{"compound": "Ni2NH", "space_group": "P-4m2", "method": "PBEsol", "a-axis lattice constant [Å]": 2.622, "c-axis length [Å]": 4.687, "theoretical density [g/cm³]": 6.822, "⟨dNN⟩ [Å]": 1.728, "minimum distance from Ni to its nearest neighbors [Å]": 1.696, "d_max from Ni to its first coordination shell [Å]": 1.824}
{"compound": "trigonal intermetallic AgAl2NbCo8", "space_group": "No. 156", "method": "PET-OMat-S (machine-learned potential)", "lowest optical phonon frequency at Γ (imaginary shown as negative) [1/cm]": 54.68}